First-principles data

α-quartz SiO2, H–O defect pair (H_i–O_i), charge 0, spin 1/2, about C1 symmetry, nucleus: Si with 5 O at 1.63 to 1.95 Å, 1.95 Å from the atom with the most spin | HSE06 (remark: the isotropic part lacks core polarization) | isotropic hyperfine constant a(²⁹Si): 23.6 MHz | ²⁹Si anisotropic hyperfine parameter b (with A∥ = a + 2b): -0.76 MHz
4H-SiC (P63mc), Al on Si's site next to interstitial C, 4H polytype, charge 0, spin 1/2, on the quasi-cubic site of Si, about Cs symmetry, nucleus: Si with 4 C at 1.80 to 1.86 Å, 1.8 Å from the atom with the most spin, mean of 2 alike | HSE06 (remark: the isotropic part lacks core polarization) | isotropic hyperfine constant a(²⁹Si): -87.4 MHz | ²⁹Si anisotropic hyperfine parameter b (with A∥ = a + 2b): -11.7 MHz
beta-Si3N4 (P63/m), Sb at the N position, charge +1, spin 1/2, on the N site with 3 Si at a mean 1.74 Å, about Cs symmetry, nucleus: Si with 4 N at 1.70 to 1.84 Å, 4.99 Å from the atom with the most spin | DD-PBE0 on HSE06 geometries (remark: this charge is never the stable one; the isotropic part lacks core polarization) | isotropic hyperfine constant a(²⁹Si): -12.1 MHz | ²⁹Si anisotropic hyperfine parameter b (with A∥ = a + 2b): -0.95 MHz
diamond cubic Si (Fd-3m), Sb–vacancy pair (E center) (Sb_Si–V_Si), charge 0, spin 1/2, about Cs symmetry, nucleus: Si with 4 Si at 2.35 to 2.36 Å, 3.83 Å from the atom with the most spin, mean of 2 alike | DD-PBE0 on HSE06 geometries (remark: the ground state is unsure; the isotropic part lacks core polarization) | isotropic hyperfine constant a(²⁹Si): -24.2 MHz | ²⁹Si anisotropic hyperfine parameter b (with A∥ = a + 2b): -4.56 MHz
Si2N2O (Cmc21), Cu at the Si position, charge 0, spin 3/2, about C1 symmetry, nucleus: Si with 1 O at 1.62 Å and 3 N at 1.71 to 1.73 Å, 3.16 Å from the atom with the most spin | PBEsol on HSE06 geometries (remark: the isotropic part lacks core polarization) | isotropic hyperfine constant a(²⁹Si): 5.04 MHz | ²⁹Si anisotropic hyperfine parameter b (with A∥ = a + 2b): -0.43 MHz